With DFT-HSE06, we obtain for $\mathrm{B_{Si}}$ in 4H-silicon carbide (4H polytype, charge 0, spin 1/2, on the hexagonal site of Si, about Cs symmetry, nucleus: C with 3 Si at 1.86 Å, with the most spin) a ¹³C Fermi contact term a of 80.2 MHz, a dipolar part of the ¹³C hyperfine interaction, (A∥ − A$_{iso}$)/2 of 52.0 MHz, a site spin magnetisation (Voronoi-cell integration) of 0.580 electrons, a net s-electron spin within the atom's projector augmented-wave sphere of 0.021 electrons and a site-projected net spin of p character (PAW sphere) of 0.295 electrons.